HLE17 predicts that rhombohedral MgHg3SeTe3 (R3m) (remark: doubtful: the gap is so narrow that the bands may be inverted) has a hole effective mass (harmonic mean over directions) of 0.076 mₑ.

DFT-PBEsol gives tetragonal NaCdP (P4/nmm) (remark: doubtful: the gap is so narrow that the bands may be inverted) a hole effective mass (harmonic mean over directions) of 0.090 mₑ.

M11-L gives cubic LiAgS (F-43m) a hole effective mass (harmonic mean over directions) of 0.438 mₑ.

DFT-PBEsol predicts that monoclinic gallium vanadate (C2/m) (remark: doubtful: two programs disagree under PBEsol) has a hole effective mass (harmonic mean over directions) of 2.182 mₑ.

HSE12 gives monoclinic HgIn2Te2Se2 (P2) a hole effective mass (harmonic mean over directions) of 0.271 mₑ, a shear modulus (VRH average) of 16.26 GPa, an E_VRH of 41.51 GPa, a frequency of the highest optical mode at Γ in the computed cell of 207.4 cm-1, an E_mix (ref. HgIn2Se4 and HgIn2Te4, both P-42m) of 6.622 meV atom⁻¹ and an isotropic Poisson ratio (VRH) of 0.276.

DFT-PBEsol gives triclinic Sr4ZrPb3O12 (P-1) a hole effective mass (harmonic mean over directions) of 2.319 mₑ, a shear modulus (VRH average) of 61.31 GPa, an E_VRH of 158.8 GPa, a frequency of the highest optical mode at Γ in the computed cell of 673.3 cm-1, an E_mix (ref. SrZrO3 and SrPbO3, both Pnma) of 2.375 meV atom⁻¹ and an isotropic Poisson ratio (VRH) of 0.295.

r2SCAN+D4 gives orthorhombic NaO2Cl (Cmcm) a hole effective mass (harmonic mean over directions) of 2.074 mₑ.

BLYP gives tetragonal Ca3BeN2O (P4/mmm) a hole effective mass (harmonic mean over directions) of 0.774 mₑ.

DFT-PBEsol gives Ra2SrSeS2 (C2/c) (remark: doubtful) a hole effective mass (harmonic mean over directions) of 0.654 mₑ.

AM05 gives monoclinic LiAg2Al3O6 (C2/m) a hole effective mass (harmonic mean over directions) of 1.600 mₑ.

DFT-PBEsol predicts that monoclinic Na2YSbS4 (P2/m) has a hole effective mass (harmonic mean over directions) of 0.451 mₑ, a shear modulus (VRH average) of 29.23 GPa, an E_VRH of 72.67 GPa, an isotropic Poisson ratio (VRH) of 0.243 and a polycrystalline longitudinal sound velocity of 4.899 km s⁻¹.

DFT-PBEsol gives ScCuSnS3 (Ama2) a hole effective mass (harmonic mean over directions) of 0.519 mₑ, a shear modulus (VRH average) of 21.80 GPa, an E_VRH of 57.01 GPa, an isotropic Poisson ratio (VRH) of 0.307 and a polycrystalline longitudinal sound velocity of 4.058 km s⁻¹.

r2SCAN+D3(BJ) predicts that orthorhombic MgZn2Se3 (Cmc2_1) has a hole effective mass (harmonic mean over directions) of 0.410 mₑ.

DFT-PBEsol gives K5AgO2Po (P4/mmm) a hole effective mass (harmonic mean over directions) of 1.458 mₑ, a shear modulus (VRH average) of 10.81 GPa, an E_VRH of 28.02 GPa, an elastic stiffness coefficient c11 of 41.49 GPa and an elastic stiffness coefficient c12 of 8.92 GPa.

DFT-r2SCAN predicts that ScNbO4 (F-43m) (remark: doubtful) has a hole effective mass (harmonic mean over directions) of 1.914 mₑ.

DFT-r2SCAN gives monoclinic magnesium pyrovanadate (C2/m) a hole effective mass (harmonic mean over directions) of 2.250 mₑ.

DFT-PBEsol predicts that cubic BaAsO3 (Fm-3m) has a hole effective mass (harmonic mean over directions) of 0.626 mₑ, a shear modulus (VRH average) of 81.09 GPa, an E_VRH of 205.9 GPa, an isotropic Poisson ratio (VRH) of 0.270 and a polycrystalline longitudinal sound velocity of 6.197 km s⁻¹.

DFT-r2SCAN gives NaLiZrF6 (P312) (remark: doubtful) a hole effective mass (harmonic mean over directions) of 6.807 mₑ.

DFT-r2SCAN gives orthorhombic Cd2BeSeTe2 (Imm2) a hole effective mass (harmonic mean over directions) of 0.259 mₑ.

DFT-PBEsol gives tetragonal YScIn2N4 (I-4m2) (remark: doubtful) a hole effective mass (harmonic mean over directions) of 0.807 mₑ.

DFT-r2SCAN predicts that MgCd3Zn3S7 (R3m) has a hole effective mass (harmonic mean over directions) of 0.510 mₑ.

DFT-PBEsol gives tetragonal BeZnGeSiAs4 (I-4) a hole effective mass (harmonic mean over directions) of 0.159 mₑ, a shear modulus (VRH average) of 48.01 GPa, an E_VRH of 118.7 GPa, an elastic stiffness coefficient c11 of 120.0 GPa and an elastic stiffness coefficient c12 of 52.54 GPa.

DFT-r2SCAN gives orthorhombic CdSb2 (Pna2_1) a hole effective mass (harmonic mean over directions) of 0.381 mₑ and a frequency of the highest optical mode at Γ in the computed cell of 181.4 cm-1.

DFT-r2SCAN predicts that rhombohedral Na2MgC2O6 (R-3m) has a hole effective mass (harmonic mean over directions) of 1.696 mₑ.